Within HSE06 on r2SCAN geometries, an O atom (bonded to 2 In and 1 Zn at 1.95 to 2.10 Å) in a-InGaZnO4 (cooling rate 3 K/ps) (defect-free, quenched sample 8) (remark: such values missed their lab check; a learned potential made the glass; the sign means little, as η is near 1) is found to have a ¹⁷O quadrupolar coupling constant C_Q of 3.22 MHz.